ZnNiO2 in R-3m by PBE → magnetic moment 0.50 μB/atom